Crystal & Symmetry & System & Functional & Remark & Isotropic component of the germanium-73 hyperfine tensor [MHz] & b(⁷³Ge) (hyperfine tensor with A∥ = a + 2b) [MHz] \\
\hline
Ge (germanium) & - & substitutional Bi atom paired with a substitutional C atom, at the measured lattice, charge 0, spin 1/2, about C3v symmetry, nucleus: Ge with 4 Ge at 2.44 to 2.46 Å, 3.65 Å from the atom with the most spin, mean of 3 alike & PBEsol on HSE06 geometries & the isotropic part lacks core polarization & -9.13 & -0.38 \\
zinc blende SiGe & F$\bar{4}$3m & Y atom occupying a Si lattice site, an ordered alloy, charge 0, spin 1/2, about Cs symmetry, nucleus: Ge with 4 Si at 2.40 to 2.42 Å, 3.24 Å from the atom with the most spin & DD-PBE0 on HSE06 geometries & sensitive to the k-mesh; rough, as it's sensitive to the k-mesh; the isotropic part lacks core polarization & -9.41 & -0.83 \\